Simulation summary

Calculations on a (0001) film of Ni (about 10 Å thick, with Au for the outermost Ni) with LDA yield a density of states within about 0.2 eV of the Fermi level of 1.333 states/eV per atom, a spin polarisation near the Fermi level of -73.29 % and a largest spin moment on one atom of 0.669 μB.

Calculations on a neutral Hf vacancy (next to 6 N) in Hf4CN3 (space group Pm-3m) (calculated in a cell of 32 atoms) with PBE yield a mean outward shift of the defect site's first shell of neighbours of 0.083 Å and a largest shift of a host atom of 0.083 Å.